Calculated properties

TaNbV2C3 (space group R3m); PBEsol; volume per atom: 11 Å^3/atom